formula & case & method & remark & Ge 2p BE shift vs. pristine crystal [eV] \\
\hline
Ge & substitutional Ir impurity (IrGe), at the measured lattice, charge +1, atom: Ge with 1 Ir at 2.38 Å and 3 Ge at 2.48 Å, 2.4 Å from the defect & HSE06 ΔSCF on r²SCAN geometries & such values missed their lab check; one k-point can split like atoms by about 0.3 eV & 0.17 \\